cubic TiNi2Zn intermetallic (Fm-3m); DFT-r2SCAN; mean atomic volume: 12 A^3/atom